First-principles data

dissociation step *O2 → 2 *O on the (110) facet of IrAl terminated by both Al and Ir / harmonic transition-state theory on RPBE//rev-vdW-DF2 (remark: it probably has a faster way to split; the saddle is mainly another motion than the bond's breaking) / base-10 logarithm of the forward reaction rate constant in s⁻¹ at 200 °C: 12.1 / base-10 logarithm of the forward reaction rate constant in s⁻¹ at 300 °C: 12.2 / base-10 logarithm of the forward reaction rate constant in s⁻¹ at 400 °C: 12.3 / log₁₀(k_−1/s⁻¹), reverse step, per site with θ = 1 for each reacting adsorbate, T = 300 °C: -22.7 / log10 of the reactive uptake coefficient per gas-surface collision at T = 300 °C: -0.4
the gas-phase reaction AlBr → Al + Br / ωB97M(2)//PBE0-D3(BJ) (remark: not checked against measurements) / ΔH_diss(298 K) of the bond: 442.3 kJ/mol
gas-phase dissociative ionization e⁻ + AlBr3(NCMe) → AlBr2(NCMe) + Br⁺ + 2 e⁻, NCMe: acetonitrile / PBE0-D3(BJ)//ωB97X-D3(BJ) (remark: not checked against measurements) / Eth (thermochemical, 0 K): 16.17 eV
amorphous SiO2 with 4.1 OH per nm², reaction OH* + BuNH2 → C4H10N* + H2O (BuNH2 = butylamine), 1.45 nm² cell / HSE06-D3(BJ)//r2SCAN+rVV10 (remark: not checked against measurements; one patch of a glass that a learned potential made; the slab has a lower form) / reaction energy between isolated reactants and isolated products: 0.19 eV / annealed-surface reaction energy, separated reactants to separated products: 0.05 eV
hydroxylated α-Al2O3 (0001) facet with bridge-bonded OH at a surface concentration of 15.3/nm², Al atom (in C3H7AlO; bonded to O, and to 3 O of the surface) of the adsorbed product of the step O-H* + O-AlMe(OiPr)* → (O)2Al(OiPr)* + CH4 (earlier: AlMe2(OiPr) monomer binds at O-H and loses Me as CH4), θ = 0.73 nm⁻² / PBEsol ΔSCF on r2SCAN+rVV10 geometries (remark: its lab check passed, but had no case like this; its calibration, in a metal, may not carry over; the product may have lower forms) / aluminum 2p3/2 ionisation energy referred to the adsorbate-free surface's vacuum level after calibration against a single measured line: 77.49 eV
aluminum antimonide (AlSb), vacancy on the Al sublattice, -3 charge state, excluding phonon scattering by free carriers / PBEsol (partly with r2SCAN force constants) + T-matrix and Boltzmann transport (remark: the same calculation in r2SCAN missed its lab check on dopants that give free carriers; the defect's scattering is probably a little low; the change in the bonds probably reaches beyond the atoms calculated; from a small supercell, whose images affect the defect strongly; a lower structure may have been missed; this charge state may not be the stable one) / defect concentration for a 10% reduction in lattice thermal conductivity at 300 K: 3e+18 cm^-3 / defect concentration for a 50% reduction in lattice thermal conductivity at 300 K: 4.4e+19 cm^-3
gaseous Sb(NMe2)3, name: tris(dimethylamido)antimony / ωB97M-V without VV10//ωB97X-D3(BJ) / dipole moment: 0.31 D
β-Si3N4(0001) with 6.0 NH2 and 6.0 NH per nm², C atom (bonded to 3 H and C; one of 3 alike) of intact adsorbed GaEt3, coverage 0.67 per nm² / r2SCAN+rVV10 / shortest C-H bond distance: 1.09 Å / distance from C to its farthest bonded H neighbor: 1.10 Å / internuclear distance of the carbon-carbon bond: 1.53 Å / z coordinate relative to the highest non-hydrogen atom of the slab without adsorbate: 2.9 Å
MoAl5 (space group P6322), r2SCAN structure / DFT-HSE06 / resistivity–mean free path product for transport along a, constant-λ approximation: 24.4 ×10⁻¹⁶ Ω m² / (ρ₀λ)_c, constant mean free path: 30.1 ×10⁻¹⁶ Ω m² / ρ0λ from the directionally averaged conductivity in the constant-mean-free-path approximation: 26.1 ×10⁻¹⁶ Ω m²
NaGe6As6 (space group C2/m, no. 12), relaxed using the r2SCAN functional, b the shortest axis and a the longest / PBEsol + Boltzmann transport with a constant mean free path (remark: not checked against measurements) / transverse orbital magnetoresistance Δρ/ρ at Bλ = 100 T nm (averaged over three axes): 2.2 % / transverse orbital magnetoresistance Δρ/ρ at Bλ = 1000 T nm (averaged over three axes): 62 % / orbital LMR at B × MFP = 100 T nm (mean of three axes): 1.1 % / orbital LMR at B × MFP = 1000 T nm (mean of three axes): 24 %
the aqueous equilibrium [ZnF2(H2O)4] + F⁻ ⇌ [ZnF3(H2O)2]⁻ + 2 H2O / LC-ωPBE-D3(BJ)/SMD//B3LYP-D4 with no outer waters (remark: the same calculation in ωB97M-V/SMD missed its lab check; the method's mean absolute error on like measurements is 8.8 log units) / log stability constant (log₁₀ K) at 25 °C: 12.2
amorphous In-Ga-Zn oxide (In:Ga:Zn = 1:1:4), In atom (neighbours O at 2.16, 2.17, 2.20, 2.20, 2.21 and 2.35 Å; nearest metal Ga at 3.01 Å; 4.17 Å from the defect) at an O vacancy (charge +1; the missing O was bonded to 1 In and 3 Zn; nearest metals Zn at 1.7 Å, Zn at 1.9 Å, In at 2.1 Å, Zn at 2.5 Å and Ga at 3.6 Å) / HSE06 on r2SCAN geometries (remark: not checked against measurements; a learned potential made the glass; it may ionize in a larger cell; this method's Ga and In couplings were 30 to 70% too small in two measured radicals; the isotropic part lacks core polarization; this form is never the stable one in HSE06) / a_iso(¹¹⁵In): 23.5 MHz / principal hyperfine parameter Aii of ¹¹⁵In (smallest in magnitude): 23.0 MHz / principal ¹¹⁵In hyperfine coupling constant of intermediate magnitude: 23.2 MHz / ¹¹⁵In HFCC (largest-magnitude principal component): 24.2 MHz